compound  symmetry  theory  result
Sr2ReO4  P4/n  DFT-HSE06  energy of formation -2.4 eV/atom
Ca3Zr4As3  #12  DFT-r2SCAN  largest atomic moment 0.62 μB; magnetisation 0.00 T; size of the spin polarisation at Fermi level 0.00 %; lead of parallel spins over the best other order -70 meV per magnetic atom